Computed values

* Zr6Fe8Co14Al [Fm-3m, No. 225]: r2SCAN magnetic moment 1.37 μB per atom
* RbAgPdCl6 [R3, No. 146]: HSEsol calculated energy gap 1.21 eV
* SbP6Se3 [P1, No. 1]: r2SCAN+D4 average volume per atom 26.7 Å^3/atom
* TaWSe4 [Pm]: r2SCAN+rVV10 average volume per atom 21.3 Å^3/atom
* rock-salt YSb: r2SCAN+rVV10 crystallographic density Dx 5.92 g/cm3, energy relative to the most stable decomposition products -293 meV atom⁻¹, E_coh 4.97 eV per atom, DOS(EF) 0.11 per eV per atom; vs experimental value: density 5.97 g/cm³ (298 K), cohesive energy 911 kJ/mol (heats of formation)
* MnCo2B2 [Cmmm]: r2SCAN (remark: the magnetic order is undecided) largest site-resolved magnetic moment 3.75 μB, Js 1.53 T, absolute value of the spin polarization at EF 11 %, E(lowest non-FM order) − E(FM) 3 meV per magnetic atom
* AgPd2Br5 [C2/c]: r2SCAN+rVV10 E_form -0.36 eV per atom
* CaCuN [P4/mmm, No. 123]: r2SCAN average volume per atom 15.3 Å^3/atom
* Na2CoO3 [Ama2, No. 40]: r2SCAN average volume per atom 14.5 Å^3/atom
* SrSO3 [R3m]: r2SCAN crystallographic density Dx 3.71 g/cm3; vs experimental value: SrSO3 (orthorhombic): density 3.9 g/cm³
* CoOsSb4 [C2/m]: r2SCAN average volume per atom 20.9 Å^3/atom
* TaSe2 [P-3m1, No. 164]: r2SCAN+D4 E_form -0.94 eV per atom